r2SCAN gives YMnPd (Imma) a volume per atom of 19.1 Å^3/atom.